With r2SCAN+U (U by linear response), we obtain for Ti3Cs4Cl10 (Cmce, No. 64) (element: Ti) a band gap by r2SCAN+U, with its own U and no V of 4.23 eV.